First-principles data

* RbScCr2O8 (Pnma): r2SCAN E_above_hull 6 meV per atom, cohesive energy Ec 5.24 eV/atom, ρ 3.25 g/cc
* Rb3USn2S6 (C2/m): r2SCAN+rVV10 shifted to the HSE06 gap theoretical energy difference ΔE (absorption onset minus band gap) 0.26 eV, photon energy at which the direct absorption coefficient reaches 10 μm⁻¹ 2.37 eV, 589 nm absorption coefficient due to k-conserving transitions 4.9 per μm, ideal solar cell efficiency for a 0.5 μm thick absorber with direct absorption only 20.5 %
* Na₂HgCdF₈ (P1̄, #2): HSE06 theoretical minimum direct band gap 0.54 eV
* TlLuBeF₆ (P2₁/m, #11): r2SCAN E(VB) − E(VB−1) 0.00 eV
* tantalum dioxide (P2₁/c, #14): r2SCAN C46 -6.2 GPa
* RbNdTeSe (R3m, #160): HSE06 (remark: 4f levels left out) theoretical electronic band gap 2.05 eV
* Ba₂Zn(BO₃)₂ (C2/m, #12): HSE06 theoretical minimum direct band gap 5.70 eV, theoretical energy gap including spin-orbit interaction 5.69 eV
* Hf5Sn3 (P63/mcm): r2SCAN interband ε2 averaged over 800–2500 nm 28
* nickel arsenic sulfide (Pmn2₁, #31): r2SCAN mean Bader charge on nickel atoms 0.41 e, mean Bader charge on arsenic atoms 0.23 e, mean Bader charge on sulfur atoms -0.63 e
* Ti₂Pt₂Cu₂InAl (P4̄m2, #115): r2SCAN C11 264 GPa, C12 81.2 GPa, C13 160 GPa, C33 189 GPa, C44 90.7 GPa, C66 15.3 GPa
* Y₃ScAl₄ (P4/mmm, #123): r2SCAN C11 90.0 GPa, C12 59.5 GPa, C13 57.2 GPa, C33 93.7 GPa, C44 74.7 GPa, C66 76.4 GPa
* RbRaNbS₄ (P2₁/m, #11): r2SCAN+rVV10 closest Nb–S contact distance 2.26 angstrom, closest Ra–S contact distance 3.23 angstrom, closest Rb–S contact distance 3.37 angstrom